Within r²SCAN+rVV10, Cs3AgSn4 (space group P-4m2) is found to have a Wulff-shape surface energy Σγ_hkl A_hkl/ΣA_hkl of 0.28 J m⁻², a percentage area of the main crystallographic form in the equilibrium habit of 44 %, a flatness of the equilibrium crystal habit of 1, an equilibrium crystal shape (ECS) elongation of 1.85 and an energy of formation of a 5 nm nanocrystal of -0.211 eV/atom.

Within r²SCAN+rVV10, tetragonal Ta₂₈AgTe₄Se₄ (space group No. 111) is found to have a Wulff-shape surface energy Σγ_hkl A_hkl/ΣA_hkl of 0.83 J m⁻², a percentage area of the main crystallographic form in the equilibrium habit of 70 %, a flatness of the equilibrium crystal habit of 4.67, an equilibrium crystal shape (ECS) elongation of 1, an ECS sphericity of 0.64 and an energy of formation of a 5 nm nanocrystal of -0.041 eV/atom.

Within r2SCAN, monoclinic Ta₆S (space group No. 15) is found to have a Wulff-shape surface energy Σγ_hkl A_hkl/ΣA_hkl of 2.23 J m⁻², a percentage area of the main crystallographic form in the equilibrium habit of 20 %, a flatness of the equilibrium crystal habit of 1.11, an equilibrium crystal shape (ECS) elongation of 1.01, an ECS sphericity of 0.95 and an energy of formation of a 5 nm nanocrystal of -0.015 eV/atom.

Within PBEsol, tetragonal KYZrO₄ (space group No. 113) is found to have a Wulff-shape surface energy Σγ_hkl A_hkl/ΣA_hkl of 0.54 J m⁻², a percentage area of the main crystallographic form in the equilibrium habit of 63 %, a flatness of the equilibrium crystal habit of 3.38, an equilibrium crystal shape (ECS) elongation of 1, an ECS sphericity of 0.72 and an energy of formation of a 5 nm nanocrystal of -3.058 eV/atom.

rhombohedral NaRuO₃ (space group No. 148) was studied in r2SCAN, where its Wulff-shape surface energy Σγ_hkl A_hkl/ΣA_hkl equals 0.62 J m⁻², its percentage area of the main crystallographic form in the equilibrium habit equals 43 %, its flatness of the equilibrium crystal habit equals 2.07, its equilibrium crystal shape (ECS) elongation equals 1, its ECS sphericity equals 0.85 and its energy of formation of a 5 nm nanocrystal equals -1.343 eV/atom.

Li2SrRuSi (space group P4/nmm) (face: (0 0 1)) was studied in r2SCAN, where its Wulff-shape surface energy Σγ_hkl A_hkl/ΣA_hkl equals 0.69 J m⁻², its flatness of the equilibrium crystal habit equals 1.94, its equilibrium crystal shape (ECS) elongation equals 1, its ECS sphericity equals 0.85 and its energy of formation of a 5 nm nanocrystal equals -0.223 eV/atom.

Within r2SCAN, HfZr7Si10Se2 (space group Amm2) is found to have a Wulff-shape surface energy Σγ_hkl A_hkl/ΣA_hkl of 0.61 J m⁻², a percentage area of the main crystallographic form in the equilibrium habit of 73 %, a flatness of the equilibrium crystal habit of 5.57, an equilibrium crystal shape (ECS) elongation of 1.04, an ECS sphericity of 0.59 and an energy of formation of a 5 nm nanocrystal of -0.790 eV/atom.

NdNiBN (space group P4/nmm) was studied in r²SCAN+rVV10, where its Wulff-shape surface energy Σγ_hkl A_hkl/ΣA_hkl equals 1.51 J m⁻², its flatness of the equilibrium crystal habit equals 1.19, its equilibrium crystal shape (ECS) elongation equals 1, its ECS sphericity equals 0.88 and its energy of formation of a 5 nm nanocrystal equals -0.953 eV/atom.

cubic Cs₂InGaF₆ (space group No. 225) was studied in r2SCAN, where its Wulff-shape surface energy Σγ_hkl A_hkl/ΣA_hkl equals 0.16 J m⁻², its percentage area of the main crystallographic form in the equilibrium habit equals 100 %, its flatness of the equilibrium crystal habit equals 1 and its equilibrium crystal shape (ECS) elongation equals 1.

Within r²SCAN+rVV10, trigonal In₂₅Se₂₄ (space group No. 162) is found to have a Wulff-shape surface energy Σγ_hkl A_hkl/ΣA_hkl of 0.21 J m⁻², a percentage area of the main crystallographic form in the equilibrium habit of 65 %, a flatness of the equilibrium crystal habit of 5.47, an equilibrium crystal shape (ECS) elongation of 1 and an energy of formation of a 5 nm nanocrystal of -0.514 eV/atom.

Within r2SCAN, tetragonal CaCoSi (space group No. 129) is found to have a Wulff-shape surface energy Σγ_hkl A_hkl/ΣA_hkl of 0.84 J m⁻², a percentage area of the main crystallographic form in the equilibrium habit of 52 %, a flatness of the equilibrium crystal habit of 2.57, an equilibrium crystal shape (ECS) elongation of 1, an ECS sphericity of 0.79 and an energy of formation of a 5 nm nanocrystal of -0.331 eV/atom.

trigonal Nb₇N₉ (space group No. 152) was studied in r2SCAN, where its Wulff-shape surface energy Σγ_hkl A_hkl/ΣA_hkl equals 1.49 J m⁻², its flatness of the equilibrium crystal habit equals 1, its equilibrium crystal shape (ECS) elongation equals 1.01 and its energy of formation of a 5 nm nanocrystal equals -1.072 eV/atom.

CdZrO3 (space group R-3) was studied in r2SCAN, where its Wulff-shape surface energy Σγ_hkl A_hkl/ΣA_hkl equals 1.03 J m⁻², its percentage area of the main crystallographic form in the equilibrium habit equals 33 %, its flatness of the equilibrium crystal habit equals 1.72, its equilibrium crystal shape (ECS) elongation equals 1, its ECS sphericity equals 0.90 and its energy of formation of a 5 nm nanocrystal equals -2.599 eV/atom.

K3Y5Bi4Se2 (space group R-3m) (face: (0 1 14)) was studied in r²SCAN+rVV10, where its Wulff-shape surface energy Σγ_hkl A_hkl/ΣA_hkl equals 0.35 J m⁻², its percentage area of the main crystallographic form in the equilibrium habit equals 50 %, its flatness of the equilibrium crystal habit equals 2.54, its equilibrium crystal shape (ECS) elongation equals 1 and its energy of formation of a 5 nm nanocrystal equals -1.088 eV/atom.

Within r²SCAN+U+rVV10, rhombohedral BaNi₂(AsO₄)₂ (space group No. 148) is found to have a Wulff-shape surface energy Σγ_hkl A_hkl/ΣA_hkl of 0.92 J m⁻², a percentage area of the main crystallographic form in the equilibrium habit of 53 %, a flatness of the equilibrium crystal habit of 1.22, an equilibrium crystal shape (ECS) elongation of 1, an ECS sphericity of 0.91 and an energy of formation of a 5 nm nanocrystal of -1.741 eV/atom.

Within r²SCAN+U, trigonal Rb₂MnTeO₆ (space group No. 164) is found to have a Wulff-shape surface energy Σγ_hkl A_hkl/ΣA_hkl of 0.28 J m⁻², a percentage area of the main crystallographic form in the equilibrium habit of 83 %, a flatness of the equilibrium crystal habit of 1, an equilibrium crystal shape (ECS) elongation of 4.86 and an energy of formation of a 5 nm nanocrystal of -1.589 eV/atom.